DFT results

Task: estimate the r²SCAN result for Mg<sub>2</sub>BaSb<sub>2</sub> in C2/c.
Answer: computed minimum direct band gap 1.597 eV

Q: What does evGW0@r2SCAN give for In$_{2}$GaAlP$_{4}$ (indium gallium aluminum phosphide) in Pmm2 (using the In$_{2}$GaAlAs$_{4}$ cell parameters)?
A: The computed minimum direct band gap is 1.433 eV.